PBEsol gives PbS4Te2Zn5 in Cm, no. 8 a formation energy of -0.53 eV per atom.
MACE-MPA-0 (machine-learned potential) predicts that YAlSi2O7 in C2 has a formation energy of -3.19 eV per atom.
r²SCAN gives InSbTe6Y2 in Cm, no. 8 (remark: doubtful: it includes the strain energy of another functional's geometry) a formation energy of -0.95 eV per atom.
HSE06 gives Ga2La2Se3Te in Pm, no. 6 a formation energy of -1.50 eV per atom.
SevenNet-l3i5 (machine-learned potential) predicts that Ge3SiSn2 in Imm2, no. 44 has a formation energy of 0.07 eV per atom.
SCAN+rVV10 gives AuCoS2 in R-3m, no. 166 a formation energy of -0.55 eV per atom.
mBEEF gives CdMn2O6Sn in R3, no. 146 (remark: doubtful: it includes the strain energy of another functional's geometry) a formation energy of -1.81 eV per atom.
PBEsol gives GeLi2Te3 in Imm2, no. 44 a formation energy of -0.46 eV per atom.